Simulation summary

compound & case & functional & remark & ¹⁷O C_Q [MHz] \\
\hline
amorphous InGaZnO4 & O atom (bonded to 2 In, 1 Ga and 1 Zn; 3.03 Å from the defect) at interstitial H (charge -1; as a hydroxyl; nearest metals Zn at 2.4 Å, Zn at 2.5 Å, Zn at 2.6 Å, In at 2.6 Å and Ga at 2.8 Å) & LAK on r²SCAN geometries & such values missed their lab check; a learned potential made the glass; it may ionize in a larger cell; metals trap two of the electrons, and in HSE06 such forms are almost never as stable as charge +1 & 1.69 \\